Hg3S2Te (P3m1) by DFT-PBEsol => calculated band gap 0.0 eV
MoReSe4 (Cm) by revPBE => calculated band gap 0.0 eV